Simulation summary

compound; theory; calculated band gap [eV]; experimental value
2H-WTe2; vdW-DF2; 0.68; WTe2 (1T', 6-layer polytype): band gap = 0.06 eV (quantum spin Hall monolayer on bilayer graphene/6H-SiC, ARPES)